[scalar-relativistic r2SCAN] neutral Li atom interacting with a neutral Pb atom in vacuum, lowest electronic state found, classical scattering by the repulsive part of the potential, by centre-of-mass energy (remark: not checked against measurements): momentum-transfer cross section (at 100 eV) = 2.46 Å², momentum-transfer cross section (at 300 eV) = 1.31 Å², momentum-transfer cross section (at 1000 eV) = 0.573 Å², momentum-transfer cross section (at 3000 eV) = 0.241 Å²
[scalar-relativistic LDA] an isolated pair of neutral Si and W atoms, lowest electronic state found, classical scattering by the repulsive part of the potential, by centre-of-mass energy (remark: not checked against measurements): momentum-transfer cross section (at 100 eV) = 3.87 Å², momentum-transfer cross section (at 300 eV) = 2.39 Å², momentum-transfer cross section (at 1000 eV) = 1.24 Å², momentum-transfer cross section (at 3000 eV) = 0.635 Å²
[scalar-relativistic MP2] neutral Ti atom interacting with a neutral Pt atom in vacuum, lowest electronic state found, classical scattering by the repulsive part of the potential, by centre-of-mass energy (remark: not checked against measurements; far from CCSD(T), as second order isn't enough): momentum-transfer cross section (at 100 eV) = 4.06 Å², momentum-transfer cross section (at 300 eV) = 2.68 Å², momentum-transfer cross section (at 1000 eV) = 1.54 Å², momentum-transfer cross section (at 3000 eV) = 0.833 Å²
[scalar-relativistic PBE0] neutral La atom interacting with a neutral Tl atom in vacuum, lowest electronic state found, classical scattering by the repulsive part of the potential, by centre-of-mass energy (remark: not checked against measurements): momentum-transfer cross section (at 100 eV) = 6.23 Å², momentum-transfer cross section (at 300 eV) = 4.00 Å², momentum-transfer cross section (at 1000 eV) = 2.34 Å², momentum-transfer cross section (at 3000 eV) = 1.31 Å²